DFT results

When the reaction NH3(g) + H* → NH2* + H2(g) (exchange with a surface group; the molecule's H atom bonds to the surface group's H atom, and the rest of the molecule stays on the surface) at a surface Ga atom on otherwise clean GaN(11-20) surface (1.14 nm² slab cell) is calculated with rev-vdW-DF2//r2SCAN+rVV10 (remark: not checked against measurements; a higher saddle may lie on the way; the barrier may be largely the molecule's release from another site; the saddle covers only a later part of the step; the saddle covers only part of the step), the reverse activation barrier measured from the adsorbed final state is 0.03 eV.

We ran r2SCAN meta-GGA on a Ge dangling bond with two Ge and one Si back-bond near the SiO2/Si0.25Ge0.75(001) interface, the Si0.25Ge0.75 relaxed (0.5 Å into the Si0.25Ge0.75 from interface 2, total charge 0, reaction: Ge-H → H in one of that atom's back bonds) (remark: one path at one site in one model; the products have a lower arrangement; the same calculation in HSE06 missed its lab check) and found that its energy of the transition state relative to the final state is 0.09 eV and its total-energy change from initial to final state is 1.29 eV.